Computed values

- YSc4Mn5 (P4/mmm): PBEsol+DMFT largest screened d-shell local moment in the paramagnetic phase 2.865 Bohr magnetons, largest instantaneous d-electron local moment 3.174 Bohr magnetons